{"formula": "CaRuF₆", "sg": "No. 149", "xc": "DFT (r2SCAN)", "Ru–F nearest-neighbor distance [Å]": 1.92, "Ca–F nearest-neighbor distance [Å]": 2.27}
{"formula": "CoMn₂N₂", "sg": "No. 139", "xc": "DFT (r2SCAN)", "Co–N nearest-neighbor distance [Å]": 1.82, "Mn–N nearest-neighbor distance [Å]": 2.08}
{"formula": "IrV₂Te₆", "sg": "No. 12", "xc": "DFT (r2SCAN)", "Ir–Te nearest-neighbor distance [Å]": 2.66, "V–Te nearest-neighbor distance [Å]": 2.69}
{"formula": "BaAuGa2Sn", "sg": "Imm2", "xc": "DFT (r2SCAN)", "Au–Ga nearest-neighbor distance [Å]": 2.58, "Au–Sn nearest-neighbor distance [Å]": 2.77, "Ba–Ga nearest-neighbor distance [Å]": 3.51}
{"formula": "Ni2IrCu", "sg": "Pmm2", "xc": "DFT (r2SCAN)", "Ni–Cu nearest-neighbor distance [Å]": 2.51, "Ni–Ir nearest-neighbor distance [Å]": 2.54}
{"formula": "Ta4CTe8", "sg": "Pbam", "xc": "r2SCAN+rVV10", "Ta–C nearest-neighbor distance [Å]": 2.14, "Ta–Te nearest-neighbor distance [Å]": 2.73, "smallest tellurium–tellurium separation d_min [Å]": 2.80}
{"formula": "Hg₂B₁₂H₁₂", "sg": "No. 14", "xc": "DFT (r2SCAN)", "B–H nearest-neighbor distance [Å]": 1.19, "Hg–H nearest-neighbor distance [Å]": 1.89}
{"formula": "Hg₃Ga₂I₂", "sg": "No. 10", "xc": "r2SCAN+rVV10", "Hg–Ga nearest-neighbor distance [Å]": 2.61, "Ga–I nearest-neighbor distance [Å]": 2.83}
{"formula": "Ag₁₂Al₃Sn", "sg": "No. 123", "xc": "DFT (r2SCAN)", "Ag–Al nearest-neighbor distance [Å]": 2.85, "smallest silver–silver separation d_min [Å]": 2.86, "Ag–Sn nearest-neighbor distance [Å]": 2.90}
{"formula": "TiFe3Al2", "sg": "P4/mmm", "xc": "DFT (r2SCAN)", "Fe–Al nearest-neighbor distance [Å]": 2.47, "Ti–Fe nearest-neighbor distance [Å]": 2.52}
{"formula": "Mo6Fe3RhN2", "sg": "P21", "xc": "DFT (r2SCAN)", "Mo–N nearest-neighbor distance [Å]": 2.08, "smallest iron–iron separation d_min [Å]": 2.45, "Fe–Rh nearest-neighbor distance [Å]": 2.52}
{"formula": "BaMgIrIn₂", "sg": "No. 123", "xc": "DFT (r2SCAN)", "Mg–Ir nearest-neighbor distance [Å]": 2.56, "Ir–In nearest-neighbor distance [Å]": 2.59, "Ba–In nearest-neighbor distance [Å]": 3.64}
{"formula": "Sr₂Rh₃IrSn₄", "sg": "No. 115", "xc": "DFT (r2SCAN)", "Ir–Sn nearest-neighbor distance [Å]": 2.64, "Rh–Sn nearest-neighbor distance [Å]": 2.64, "Sr–Sn nearest-neighbor distance [Å]": 3.44}
{"formula": "Fe3Rh", "sg": "Fm-3m", "xc": "DFT (r2SCAN)", "smallest iron–iron separation d_min [Å]": 2.54, "Fe–Rh nearest-neighbor distance [Å]": 2.54}
{"formula": "Ba₂PbCeO₆", "sg": "No. 148", "xc": "DFT (r2SCAN)", "Pb–O nearest-neighbor distance [Å]": 2.18, "Ce–O nearest-neighbor distance [Å]": 2.22, "Ba–O nearest-neighbor distance [Å]": 2.75}
{"formula": "Li₂PuMo₂O₁₀", "sg": "No. 2", "xc": "DFT (r2SCAN)", "Mo–O nearest-neighbor distance [Å]": 1.75, "Pu–O nearest-neighbor distance [Å]": 1.76, "Li–O nearest-neighbor distance [Å]": 2.00}
{"formula": "Mg₂Ir₅CuB₂", "sg": "No. 127", "xc": "DFT (r2SCAN)", "Ir–B nearest-neighbor distance [Å]": 2.14, "Ir–Cu nearest-neighbor distance [Å]": 2.56, "Mg–B nearest-neighbor distance [Å]": 2.59}
{"formula": "Ba2Cu(AsO4)2", "sg": "P-1", "xc": "DFT (r2SCAN)", "As–O nearest-neighbor distance [Å]": 1.68, "Cu–O nearest-neighbor distance [Å]": 1.93, "Ba–O nearest-neighbor distance [Å]": 2.73}
{"formula": "Ni₂Si (dinickel silicide)", "sg": "No. 63", "xc": "DFT (r2SCAN)", "Ni–Si nearest-neighbor distance [Å]": 2.28, "smallest nickel–nickel separation d_min [Å]": 2.40}
{"formula": "La₂Ir₄Ge₃Si", "sg": "No. 115", "xc": "DFT (r2SCAN)", "Ir–Ge nearest-neighbor distance [Å]": 2.47, "Ir–Si nearest-neighbor distance [Å]": 2.47, "La–Ge nearest-neighbor distance [Å]": 3.25}
{"formula": "Li₂CdUS₄", "sg": "No. 10", "xc": "DFT (r2SCAN)", "Li–S nearest-neighbor distance [Å]": 2.61, "U–S nearest-neighbor distance [Å]": 2.67, "Cd–S nearest-neighbor distance [Å]": 2.72}
{"formula": "Sc2RuCu", "sg": "P4/mmm", "xc": "DFT (r2SCAN)", "Sc–Cu nearest-neighbor distance [Å]": 2.78, "Sc–Ru nearest-neighbor distance [Å]": 2.78}
{"formula": "NaCuPdF₆", "sg": "No. 102", "xc": "r2SCAN+U", "Cu–F nearest-neighbor distance [Å]": 1.90, "Pd–F nearest-neighbor distance [Å]": 1.93, "Na–F nearest-neighbor distance [Å]": 2.12}
{"formula": "Sr₂MnTe₃", "sg": "No. 62", "xc": "r2SCAN+rVV10", "Mn–Te nearest-neighbor distance [Å]": 2.69, "Sr–Te nearest-neighbor distance [Å]": 3.28}